Calculated properties

Compound & Symmetry & Functional & Atomic volume [A^3/atom] \\
\hline
MnAu$_{2}$ & Pnma & r2SCAN meta-GGA & 17 \\